| compound | space group | theory | result |
|---|---|---|---|
| C14H10O5 | P-1, No. 2 | r2SCAN+rVV10 shifted to the HSE06 gap | onset of direct absorption at 1 per μm 4.02 eV; calculated onset above band gap 0.05 eV; onset of direct absorption at 10 per μm 4.06 eV; direct absorption at 589 nm 0.00 per μm; efficiency of an ideal solar cell 0.5 μm thick by direct absorption 0.0 % |
| Cu6Au2Ge (copper gold germanide) | P2/m, No. 10 | r²SCAN | permittivity at 633 nm (ε1) -15; permittivity at 633 nm (ε2) 15 |